{"formula": "MgHgSi2P4", "sg": "I-4, #82", "xc": "r2SCAN", "modulus of rigidity (G) [GPa]": 41, "elastic modulus [GPa]": 106}
{"formula": "CrZr2S4", "sg": "C2/m, #12", "xc": "r2SCAN", "modulus of rigidity (G) [GPa]": 46.3, "elastic modulus [GPa]": 113}
{"formula": "NbFeSi", "sg": "Pnma, #62", "xc": "r2SCAN", "modulus of rigidity (G) [GPa]": 106, "elastic modulus [GPa]": 267}
{"formula": "Ti6Ga2N", "sg": "P-3m1", "xc": "r2SCAN", "modulus of rigidity (G) [GPa]": 71, "elastic modulus [GPa]": 182}
{"formula": "CaRuO3", "sg": "Pnma", "xc": "r2SCAN", "modulus of rigidity (G) [GPa]": 83, "elastic modulus [GPa]": 219}
{"formula": "Tl2SnSe5", "sg": "I4/mcm, #140", "xc": "r2SCAN+rVV10", "modulus of rigidity (G) [GPa]": 15, "elastic modulus [GPa]": 39}
{"formula": "YSc3O", "sg": "P2_1/c, #14", "xc": "r2SCAN", "modulus of rigidity (G) [GPa]": 43.3, "elastic modulus [GPa]": 107}
{"formula": "Er3Fe2Si3", "sg": "Cmcm, #63", "xc": "PBEsol", "modulus of rigidity (G) [GPa]": 75, "elastic modulus [GPa]": 186}
{"formula": "Fe5Ga3Ge2", "sg": "Cmcm, #63", "xc": "r2SCAN", "modulus of rigidity (G) [GPa]": 69, "elastic modulus [GPa]": 174}
{"formula": "BaCa2Si3O9", "sg": "P-1", "xc": "r2SCAN+rVV10", "modulus of rigidity (G) [GPa]": 46, "elastic modulus [GPa]": 117}
{"formula": "TiSb2", "sg": "I4/mcm, #140", "xc": "r2SCAN", "modulus of rigidity (G) [GPa]": 55, "elastic modulus [GPa]": 139}
{"formula": "SbAsSe3", "sg": "P2_1/c, #14", "xc": "r2SCAN+rVV10", "modulus of rigidity (G) [GPa]": 14, "elastic modulus [GPa]": 34}
{"formula": "K6MnTe4", "sg": "P6_3mc, #186", "xc": "r2SCAN", "modulus of rigidity (G) [GPa]": 8, "elastic modulus [GPa]": 21}
{"formula": "LiV4O10", "sg": "Pmn2_1, #31", "xc": "r2SCAN+U", "modulus of rigidity (G) [GPa]": 28, "elastic modulus [GPa]": 72}
{"formula": "Li2Sc(HPO4)(PO4)", "sg": "P2_1, #4", "xc": "r2SCAN", "modulus of rigidity (G) [GPa]": 52, "elastic modulus [GPa]": 132}
{"formula": "Al2SiSe", "sg": "I-42d, #122", "xc": "r2SCAN+rVV10", "modulus of rigidity (G) [GPa]": 36, "elastic modulus [GPa]": 91}
{"formula": "LiCa2", "sg": "P4/nmm, #129", "xc": "r2SCAN", "modulus of rigidity (G) [GPa]": 10, "elastic modulus [GPa]": 25}
{"formula": "AlGeS", "sg": "Cmcm, #63", "xc": "r2SCAN", "modulus of rigidity (G) [GPa]": 12, "elastic modulus [GPa]": 29}
{"formula": "Ag2AsSe3", "sg": "P-1, #2", "xc": "r2SCAN", "modulus of rigidity (G) [GPa]": 9, "elastic modulus [GPa]": 25}
{"formula": "CaLaC", "sg": "C2/m", "xc": "r2SCAN", "modulus of rigidity (G) [GPa]": 10, "elastic modulus [GPa]": 26}
{"formula": "Li3Ca2Ni3N3", "sg": "P-62m, #189", "xc": "r2SCAN", "modulus of rigidity (G) [GPa]": 25, "elastic modulus [GPa]": 68}
{"formula": "ThBN", "sg": "Cmcm, #63", "xc": "r2SCAN", "modulus of rigidity (G) [GPa]": 123, "elastic modulus [GPa]": 305}
{"formula": "WCoB", "sg": "Pnma", "xc": "r2SCAN", "modulus of rigidity (G) [GPa]": 215, "elastic modulus [GPa]": 537}
{"formula": "Ni3PdSi4", "sg": "P2_1/m, #11", "xc": "r2SCAN", "modulus of rigidity (G) [GPa]": 81, "elastic modulus [GPa]": 211}